First-principles data

1. FeSi-type ruthenium monosilicide (P213), point defect Ni_Si, 1 in every 16 substituted: PBEsol+DMFT largest long-lived d-shell local moment in the paramagnetic state 0.218 μ_B, max. instantaneous d moment 1.452 μ_B
2. Mg23MnB8N24 (I4mm): DFT (r2SCAN) highest spin magnetic moment among all atomic sites 3.937 μ_B
3. tetragonal Sc2TeSe (P4/mmm): PBEsol+SOC electronic density of states near the Fermi level (within about 0.4 eV) 0.757 states/eV per atom
4. monoclinic Ca4AlSn3 (C2/c), point defect Sc_Ca, 1 in every 16 substituted: PET-OMAD-S (machine-learned potential) energy of substitution 0.33 eV
5. Mg14SiSb (P-6m2): revTPSS electronic density of states near the Fermi level (within about 0.4 eV) 0.366 states/eV per atom
6. HfTiSe4 (P2/m): optPBE-vdW volume per atom 24.6 A^3/atom
7. tetragonal FrNaH2 (P4/nmm), neutral point defect H_i, supercell of 32 atoms: hybrid DFT (HSE06) (remark: doubtful: differences from other cells or methods may come from unequal k-meshes, smearings or other settings) highest spin magnetic moment among all atomic sites 0.328 μ_B
8. Ba3Cu2O5, (010) film, about 8 Å thick (on the ordered crystal's own axes), with Sr for the outermost Ba: hybrid DFT (HSE06) ionization potential (IP) 3.96 eV
9. trigonal InGeTe3 (P-31m): DFT (LDA) volume per atom 29.6 A^3/atom
10. orthorhombic Mo2RhNi (Pmmm), (110) surface, 6.6 Å thick: PET-OMat-S (machine-learned potential) surface formation energy 2.28 J/m2
11. orthorhombic Mg5Sb (Cmmm), (100) surface, 4.4 Å thick: BEEF-vdW (remark: doubtful: it includes the strain energy of another functional's geometry) surface formation energy 0.68 J/m2
12. monoclinic aluminum niobate (P2/c): DFT (r2SCAN) volume per atom 10.0 A^3/atom
13. trigonal HgZn2S2Te (P3m1), neutral point defect S_Te, 24-atom supercell, elemental reference states: DFT (PBEsol) defect formation energy -0.82 eV
14. orthorhombic TaPt2Pd (Pmmn): DFT (PBEsol) electronic density of states near the Fermi level (within about 0.4 eV) 0.468 states/eV per atom
15. La2Ru3Co (R-3m), neutral Ru-on-La antisite, 24-atom cell: DFT (PBEsol) mean radial shift ⟨Δr⟩ of the defect's first neighbours (negative if inward) -0.134 Å, max. displacement of host atoms 0.199 Å
16. CdSbP (C2), (100) surface, 8.8 Å film: DFT (r2SCAN) ionization potential (IP) 4.90 eV
17. tetragonal Sr3GeO5 (I4/mcm): hybrid DFT (HSE06) calculated widest DOS gap near the Fermi level E_F 4.402 eV, calculated E_LUMO − E_HOMO 4.402 eV
18. monoclinic ScZr2Au6 (C2/m), (010) surface, 15.3 Å thick: DFT (r2SCAN) calculated energy gap 0.00 eV
19. WSi (P4/nmm): DFT (r2SCAN) electronic density of states near the Fermi level (within about 0.4 eV) 0.263 states/eV per atom
20. rock-salt InSe (Fm-3m), Be substituting for In, 1 in 16: SCAN+rVV10 (remark: doubtful: it includes the strain energy of another functional's geometry) energy of substitution 0.28 eV
21. trigonal CsKCd2Sb2 (P-3m1): r²SCAN+SOC (remark: doubtful: the gap is so narrow that the bands may be inverted) CBM effective mass 0.04 m0
22. wolframite-type NiMoO4 (P2/c), Te substituting for Mo, 1 in 4: r²SCAN+rVV10 (remark: not the ground state) M_tot per cell 8 μ_B, highest spin magnetic moment among all atomic sites 1.659 μ_B
23. Hf3ZrC2N2 (R3m), (11-20) surface, 4.8 Å film: DFT (r2SCAN) work function Φ 3.31 eV
24. tetragonal Pr2Pt2In (P4/mbm): PBEsol+SOC net spin moment 0.80 μB/atom